Simulation summary

r2SCAN gives Cr2Pt3 (I4/mmm) (constrained to the V2Pt3 lattice) a DOS near E_F (about ±0.2 eV) of 1.096 states/eV per atom, a spin polarization ratio near the Fermi energy of 56.61 % and a largest local magnetic moment (spin contribution) of 2.908 μB.
PBEsol predicts that MgZnHfO4 (Cm) has a bulk modulus B_0 of 145 GPa.